At the DFT-PBEsol level, Mn4FeCoGe2 in P-4m2 (1 + 1 superlattice) (remark: doubtful: the average over energy may be far from the value at the Fermi level itself, and can even change the other way) shows a spin polarisation near the Fermi level of 58.63 %. At the BEEF-vdW level, GaO4V in P2/c, no. 13 shows a calculated band gap of 1.40 eV. At the DFT-PBEsol level, NbIr3 in P63/mmc shows a formation energy of -0.63 eV/atom. According to PBEsol+DMFT, Nb3Pt2Ta3 in R32, no. 155 (m/n superlattice, m = 1, n = 1) has a largest lasting moment of a d shell in the paramagnet of 0.142 μB, a largest instantaneous moment of a d shell of 1.731 μB and a mass enhancement of the quasiparticles of 1.068. At the DFT-r2SCAN level, AlPdTcTi in F-43m, no. 216 shows a formation energy of -0.73 eV/atom. According to EAM (force field), Pt4CoNi in P4/nmm (2 + 2 superlattice) has a shear modulus (Hill average) of 68.34 GPa, a Young's modulus (Hill average) of 187.5 GPa, a Poisson's ratio (Hill average) of 0.372, a longitudinal speed of sound in a polycrystal of 4.270 km/s, a transverse speed of sound in a polycrystal of 1.928 km/s and an elastic Debye temperature of 271.7 K. According to DFT-r2SCAN, AlCu2O4Sc in R-3m, no. 166 (m/n superlattice, m = 1, n = 1) has an onset of strong absorption (10 per μm) of 2.584 eV, a reflectance at 589 nm of 19.45 %, a refractive index at 589 nm of 2.578, an extinction coefficient at 589 nm of 0.000, a refractive index at 193 nm of 1.790 and an extinction coefficient at 193 nm of 0.836. According to DFT-r2SCAN, LaOs4Y in Pmma, no. 51 (m/n superlattice, m = 2, n = 2) has a bulk modulus of 197 GPa. At the DFT (LDA) level, IrPt5W2 in Amm2, no. 38 (remark: doubtful: it includes the strain energy of another functional's geometry) shows a formation energy of -0.23 eV/atom. According to DFT-r2SCAN, CoFe2NiPt2 in P4mm, no. 99 has a density of states within about 0.4 eV of the Fermi level of 0.759 states/eV per atom, a spin polarisation near the Fermi level of -62.25 % and a largest spin moment on one atom of 3.243 μB. According to DFT-PBEsol, CoGaMnRh in F-43m, no. 216 has a density of states within about 0.4 eV of the Fermi level of 0.621 states/eV per atom, a spin polarisation near the Fermi level of 64.74 %, a largest spin moment on one atom of 3.028 μB, a magnetocrystalline anisotropy (positive for an easy axis) of 0.000 meV/atom, a magnetocrystalline anisotropy per volume (positive for an easy axis) of 0.000 MJ/m³ and an orbital moment of the most magnetic element of 0.029 μB. At the DFT-PBEsol level, A15 GaV3 in Pm-3n, no. 223 shows a density of states within about 0.4 eV of the Fermi level of 1.462 states/eV per atom, a spin polarisation near the Fermi level of -4.09 % and a largest spin moment on one atom of 0.174 μB.